the reaction Al(CH3)Cl2* → Al(CH3)Cl* + Cl* on Cu(111); r2SCAN+rVV10//rev-vdW-DF2 (remark: this method puts whole depositions too far uphill); reaction energy (each species adsorbed separately): 0.15 eV
reaction SiN(C(CH3)(NCH(CH3)2))(CH(CH3)2)* → iPr-amd* + Si* on Co/Si-terminated CoSi(100), iPr-amd: N,N'-diisopropylacetamidinate; harmonic transition-state theory on r2SCAN+rVV10//rev-vdW-DF2 (remark: the same calculation in rev-vdW-DF2 missed its lab check on barriers; no saddle, as the path falls straight to the products; the slab's lower magnetic state isn't used); log10 of the forward rate constant in s⁻¹ (200 °C): 10.1; log10 of the forward rate constant in s⁻¹ (300 °C): 10.4; log10 of the forward rate constant in s⁻¹ (400 °C): 10.7; log10 of the backward rate constant in s⁻¹ (300 °C, per site at unit coverages): 6.5
non-crystalline Al<sub>2</sub>O<sub>3</sub> with 7.2 surface OH groups per square nanometer, reaction O-H* + MoO2Cl2 → O-MoO2Cl* + HCl at a full inhibitor layer of 1,2-ethanedithiol (bound by ethanedithiol + OH* → C2H5S2* + H2O; 2.7 per nm²), less one molecule per cell,, 1.11 nm² cell; optB88-vdW//r2SCAN+rVV10 (remark: not checked against measurements; one patch of a glass that a learned potential made; the slab has a lower form); transition-state energy (relative to the separated reactants): -0.42 eV; activation barrier (from the adsorbed state): 1.09 eV; reaction energy (from the separated reactants to the adsorbed products): -1.08 eV; reaction energy (from the separated reactants to the separated products): -0.43 eV
LaPd in Cmcm, #63; LAK (remark: not checked against measurements); product ρλ of resistivity and mean free path (constant mean free path, along a): 13.0 ×10⁻¹⁶ Ω m²; product ρλ of resistivity and mean free path (constant mean free path, along b): 17.4 ×10⁻¹⁶ Ω m²; product ρλ of resistivity and mean free path (constant mean free path, along c): 9.39 ×10⁻¹⁶ Ω m²; product ρλ of resistivity and mean free path (constant mean free path, averaged over directions): 12.5 ×10⁻¹⁶ Ω m²